- gaseous Mn(SiH3)(CO)4, name: tetracarbonyl(silyl)manganese: ωB97X-D3(BJ) ZPE 1.630 eV
- gaseous Mg(iPr)2, name: diisopropylmagnesium: ωB97X-D3(BJ) ZPE 5.025 eV
- gaseous Cr(CO)4(SMe2)⁻, doublet, anion of: tetracarbonyl(dimethyl sulfide)chromium: ωB97X-D3(BJ) ZPE 3.036 eV
- gaseous GaMe3(thf), name: trimethyl(tetrahydrofuran)gallium: ωB97X-D3(BJ) ZPE 6.190 eV
- gaseous Sn(Me-amd)2⁺, doublet, cation of: bis(N,N'-dimethylacetamidinato)tin: ωB97X-D3(BJ) ZPE 7.199 eV